First-principles data

Formula & System & Theory & Remark & Adsorption energy before reaction (negative if bound) [eV] & Reaction energy (from the separated reactants to the product) [eV] \\
\hline
clean InN(000$\bar{1}$)-(2×2) surface with In adatoms & reaction CH4(g) → CH3* + H* (dissociative adsorption; CH3 goes to the In adatom and H to the N rest atom) at an adatom and the nearest rest atom (bare In and bare N), cell cross-section 1.30 nm² parallel to the surface & r²SCAN+rVV10 & not checked against measurements & -0.20 & -2.28 \\
Ge(111) terminated with one Br per outermost Ge atom & etch step (*Ge)3GeBr + H2O(g) → (*Ge)2GeBr(OH) + *GeH (H2O breaking the Ge-Ge back bond), simulation cell with a 1.25 nm² cross-section parallel to the surface & HSE06-D3(BJ)//r²SCAN+rVV10 with a ωB97M-V cluster correction & not checked against measurements & -0.13 & 1.38 \\